First-principles data

formula & symmetry & system & method & remark & result \\
\hline
tetragonal MgCs$_{3}$H$_{5}$ & I4/mcm & substitutional silver on the magnesium site ($\mathrm{Ag_{Mg}}$), substituted fraction x = 1/4 & DFT-HSE06 & doubtful: it includes the strain energy of another functional's geometry & energy of substitution 2.97 eV \\
Ga5AlAs4Sb2 & Pmm2 & neutral As vacancy (site 2 of 4), 24-atom cell & DFT (LDA) & doubtful & total magnetization of the cell 0.000 Bohr magnetons; highest spin magnetic moment among all atomic sites 0.000 Bohr magnetons \\
tetragonal Sc$_{2}$PN & P4/mmm & - & DFT-PBEsol & - & bulk modulus B$_{0}$ 132 GPa \\
Bi2OS2 & Cmc21 & - & DFT-PBEsol & - & median optical transition energy 3.517 eV \\
rock-salt yttrium monosulfide & - & (001) face, thickness t = 10.9 Å & DFT (LDA) & - & surface energy per unit area 0.85 J/m^2 \\
CoGa2 & Fm-3m & - & PET-OMat-S (machine-learned potential) & - & V/N 15.2 A^3/atom \\
trigonal Pt$_{3}$S$_{2}$Se$_{2}$Te$_{2}$ & P3m1 & - & r²SCAN+D3(BJ) & - & cell length a 3.783 Å; c-axis lattice parameter 15.39 Å \\
tetragonal Sn$_{4}$TaTi & I4/mcm & substitutional zirconium on the tantalum site ($\mathrm{Zr_{Ta}}$), substituted fraction x = 1/4 & DFT-PBEsol & - & DOS within ~0.4 eV of E$_{F}$ 0.721 states/eV per atom \\
monoclinic ordered AlAs$_{0.75}$Sb$_{0.25}$ & Cm & - & DFT (LDA) & doubtful: it includes the strain energy of another functional's geometry & heat of formation -0.36 eV/atom \\
monoclinic Al$_{2}$ZnY$_{8}$ & C2/m & (100) face, thickness t = 8.8 Å & PBEsol+SOC & - & work function φ 3.31 eV \\
KMgH9C2O10 & P-1 & neutral H vacancy (site 1 of 5), 46-atom cell, from the pure elements & optB88-vdW & - & energy of formation 2.59 eV \\
hexagonal Sc$_{2}$KRbS$_{4}$ & P$\bar{6}$m2 & neutral sulfur monovacancy ($\mathrm{V_{S}}$) (site 2 of 2), 32-atom simulation cell & mBEEF & - & total magnetization of the cell 0.021 Bohr magnetons; highest spin magnetic moment among all atomic sites 0.002 Bohr magnetons \\
KMnCl3 & P21/m & neutral Mn interstitial, 30-atom cell, from the pure elements & DFT-r2SCAN & not the ground state & energy of formation 2.63 eV \\
tetragonal CoScBN & P4/nmm & substitutional bismuth on the scandium site ($\mathrm{Bi_{Sc}}$), substituted fraction x = 1/8 & optB86b-vdW & - & DOS within ~0.4 eV of E$_{F}$ 0.348 states/eV per atom \\
trigonal SnHfS$_{4}$ & P3m1 & neutral hafnium-on-tin antisite defect ($\mathrm{Hf_{Sn}}$) (site 1 of 2), vs. pure elements, 48 atoms/cell & DFT (LDA) & doubtful: it includes the strain energy of another functional's geometry & energy of formation -2.87 eV \\
ScHfTaO6 & P42nm & - & DFT (LDA) & doubtful: it includes the strain energy of another functional's geometry & heat of formation -3.73 eV/atom \\